ωB97M-V/SMD//B3LYP-D4 run on aqueous cleavage of the Si-P bond of SiH2(OH)-PH2 (a cluster model of phosphorus-doped silicon) by HF2⁻ with NH4⁺, 3 additional explicit water molecules, 1 M preassociated etchant, associative pathway (remark: this method missed its lab check; the change with temperature is unreliable) finished: Gibbs free energy barrier at 80 °C (largest rise from the reactants or any preceding minimum) = 68.5 kJ/mol, log₁₀(k_TST/s⁻¹) per bond (80 °C, [preassociated etchant] = 1 M) = 2.7
ωB97M-V/SMD//B3LYP-D4 run on the aqueous cleavage of the Si-N bond of Si(NH2)2(OH)-NHSiH3 (a cluster model of silicon nitride) by acid hydrolysis with H3O⁺, 4 further explicit waters, etchant at 1 mol/L, associative path (remark: this method missed its lab check; the change with temperature is unreliable; probably overstates the barrier, as another protonated group would leave first; ωB97M-V's Si-N barriers are far below those from measured etch rates) finished: Gibbs free energy barrier at 80 °C (largest rise from the reactants or any preceding minimum) = 66.2 kJ/mol, base-10 logarithm of the per-bond Eyring rate in s⁻¹ at 80 °C and an etchant concentration of 1 mol L⁻¹ = 3.1, Gibbs free energy barrier at 160 °C (largest rise from the reactants or any preceding minimum) = 69.1 kJ/mol, base-10 logarithm of the per-bond Eyring rate in s⁻¹ at 160 °C and an etchant concentration of 1 mol L⁻¹ = 4.6
ωB97M-V/SMD//B3LYP-D4 run on splitting of the Si–N linkage of Si(OSiH3)(NH2)2-NHSiH3 (a molecular model of silicon oxynitride) by H3PO4 acting with the H3O⁺ cation in aqueous media, 3 additional explicit water molecules, 1 M preassociated etchant, associative pathway (remark: this method missed its lab check; the change with temperature is unreliable; probably overstates the barrier, as another protonated group would leave first; ωB97M-V's Si-N barriers are far below those from measured etch rates) finished: Gibbs free energy barrier at 80 °C (largest rise from the reactants or any preceding minimum) = 38.5 kJ/mol, log₁₀(k_TST/s⁻¹) per bond (80 °C, [preassociated etchant] = 1 M) = 7.2, Gibbs free energy barrier at 160 °C (largest rise from the reactants or any preceding minimum) = 40.8 kJ/mol, log₁₀(k_TST/s⁻¹) per bond (160 °C, [preassociated etchant] = 1 M) = 8.0
ωB97M-V/SMD//B3LYP-D4 run on aqueous cleavage of the Si-C bond of Si(OH)3-CH2F (a cluster model of a low-k film, as made or after a plasma) by acid hydrolysis with H3O⁺, 3 added explicit waters, c(etchant) = 1 mol/L, along the associative path (remark: this method missed its lab check; the change with temperature is unreliable; probably too high, as the hydronium must stay beside the bond) finished: Gibbs free energy barrier at 80 °C (largest rise from the reactants or any preceding minimum) = 201.4 kJ/mol, base-10 logarithm of the per-bond Eyring rate in s⁻¹ at 80 °C and an etchant concentration of 1 mol L⁻¹ = -16.9, Gibbs free energy barrier at 160 °C (largest rise from the reactants or any preceding minimum) = 216.6 kJ/mol, base-10 logarithm of the per-bond Eyring rate in s⁻¹ at 160 °C and an etchant concentration of 1 mol L⁻¹ = -13.2
ωB97M-V/SMD//B3LYP-D4 run on aqueous cleavage of the Si-O bond of Si-OH at a corner of the cage Si4O6, whose other corners bear H (a cluster model of SiO2) by OH⁻, 3 added explicit waters, c(etchant) = 1 mol/L, along the associative path (remark: this method missed its lab check; the change with temperature is unreliable) finished: Gibbs free energy barrier at 80 °C (largest rise from the reactants or any preceding minimum) = 65.2 kJ/mol, base-10 logarithm of the per-bond Eyring rate in s⁻¹ at 80 °C and an etchant concentration of 1 mol L⁻¹ = 3.2
ωB97M-V/SMD//B3LYP-D4 run on Si–N scission reaction between F⁻ and a water-solvated silicon nitride cluster (SiF3-N(SiH3)2), 6 added explicit waters, c(etchant) = 1 mol/L, along the associative path (remark: this method missed its lab check; the change with temperature is unreliable; ωB97M-V's Si-N barriers are far below those from measured etch rates) finished: Gibbs free energy barrier at 80 °C (largest rise from the reactants or any preceding minimum) = 51.0 kJ/mol, base-10 logarithm of the per-bond Eyring rate in s⁻¹ at 80 °C and an etchant concentration of 1 mol L⁻¹ = 5.3